First-principles data

Nb2CrN3 in P-6m2 (on the lattice of Nb2MoN3) was studied in DFT-PBEsol, where its density of states within about 0.4 eV of the Fermi energy equals 0.528 states/eV per atom, its spin polarization near E_F equals 28.09 % and its maximum local spin moment equals 1.314 μB.